Calculated properties

According to DFT (PBEsol), a (11-20) slab of Zn2AgAu2Sr (No. 164) (4.5 Å film) (remark: doubtful) has a density of states within about 0.2 eV of the Fermi level of 0.355 states/eV per atom.
At the hybrid DFT (HSE06) level, a (010) slab of Sc2Fe2CSn2 (No. 12) (5.1 Å film) shows a density of states within about 0.2 eV of the Fermi level of 0.276 states/eV per atom, a spin polarisation near the Fermi level of -19.27 % and a largest spin moment on one atom of 2.671 μB.
According to hybrid DFT (HSE06), MnTaGe (No. 189) has a density of states within about 0.2 eV of the Fermi level of 0.342 states/eV per atom, a spin polarisation near the Fermi level of 24.90 % and a largest spin moment on one atom of 3.547 μB.
At the DFT-LDA level, a two-dimensional (2D) nanosheet of ordered Zr0.75Ti0.25Te2 (No. 166) (1 layer) (remark: doubtful) shows a density of states within about 0.2 eV of the Fermi level of 0.264 states/eV per atom.
According to AM05, a (001) film of Ag8Cu (about 11 Å thick ({311} on the underlying cubic axes), with Zn for the outermost Ag) has a density of states within about 0.2 eV of the Fermi level of 0.341 states/eV per atom.
According to hybrid DFT (HSE06), a (100) slab of IrCaB (No. 12) (3.5 Å film) (remark: doubtful) has a density of states within about 0.2 eV of the Fermi level of 0.330 states/eV per atom.
According to DFT-LDA, a (001) slab of MoNb2Ge6 (No. 21) (6.7 Å film) has a density of states within about 0.2 eV of the Fermi level of 0.889 states/eV per atom.
According to DFT (r2SCAN), AlCuIrRu (No. 99) has a density of states within about 0.2 eV of the Fermi level of 0.799 states/eV per atom and a mean Fermi velocity of 2.902 10⁵ m/s.
According to vdW-DF-cx, Zr3O (No. 167) has a density of states within about 0.2 eV of the Fermi level of 0.449 states/eV per atom.
At the HISS level, a (110) slab of GaSc3O (No. 63) (9.5 Å film) shows a density of states within about 0.2 eV of the Fermi level of 0.451 states/eV per atom.
According to DFT-LDA, a (10-10) slab of hexagonal PdTe (14.4 Å film) has a density of states within about 0.2 eV of the Fermi level of 0.499 states/eV per atom.
At the hybrid DFT (HSE06) level, Co2YBGe (No. 107) shows a density of states within about 0.2 eV of the Fermi level of 0.329 states/eV per atom.
At the HSEsol level, the (10-10) surface of Ti3Pd3Ge2Si (P-62m) (17.0 Å film) shows a density of states within about 0.2 eV of the Fermi level of 0.365 states/eV per atom.
At the v2-sregTM level, Co3Ga4 (R-3m) shows a density of states within about 0.2 eV of the Fermi level of 0.716 states/eV per atom.
At the r²SCAN+SOC level, the (100) surface of BaCu2Sb2 (P4/nmm) (9.3 Å film) shows a density of states within about 0.2 eV of the Fermi level of 0.426 states/eV per atom.
At the DFT (r2SCAN) level, Zn2Ag6Au (No. 12) (remark: doubtful) shows a density of states within about 0.2 eV of the Fermi level of 0.230 states/eV per atom.